DFT (r2SCAN) gives tetragonal NbNi₉Ga₂ (P4/mmm) a volume of 11.4 Å³ per atom.
hybrid DFT (HSE06) gives monoclinic Cs₃PrHo₂S₆ (C2/m) (remark: 4f levels left out) a calculated band gap of 2.99 eV.
DFT (r2SCAN) predicts that tetragonal ErPt₂Si₂ (P4/nmm) has an elastic constant (C11) of 235 GPa, an elastic constant (C12) of 104 GPa, an elastic constant (C13) of 158 GPa, an elastic constant (C33) of 244 GPa, an elastic constant (C44) of 63.3 GPa and an elastic constant (C66) of 1.7 GPa.
r²SCAN+rVV10 predicts that C13H13NOSe (P-1) has a mean Bader charge (C) of 0.10 e, a mean Bader charge (H) of 0.11 e, a mean Bader charge (O) of -1.19 e, a mean Bader charge (N) of -1.30 e and a mean Bader charge (Se) of -0.27 e.